Within DFT-r2SCAN, Co$_3$Sc$_2$Ta [Cmmm] is found to have a states at the Fermi level of 0.33 per eV per atom.

BGeHf$_3$ [Cmcm] was studied in DFT-r2SCAN, where its states at the Fermi level equals 0.49 per eV per atom.

BiLa$_3$Rb$_4$S$_8$ [R$\bar{3}$m] was studied in r²SCAN+rVV10, where its field gradient Vzz (La) equals 6.54 ×10²¹ V/m², its field gradient's asymmetry (La) equals 0.05, its quadrupole coupling size (La) equals 32.6 MHz, its highest NQR line (La) equals 6.98 MHz, its field gradient Vzz (Bi) equals -4.83 ×10²¹ V/m² and its field gradient's asymmetry (Bi) equals 0.00.

Ag$_2$F$_8$Ti [P$\bar{3}$m1] was studied in r²SCAN shifted to the HSE06 gap, where its refractive index at 589 nm (across c) equals 1.78 and its refractive index at 589 nm (along c) equals 4.05.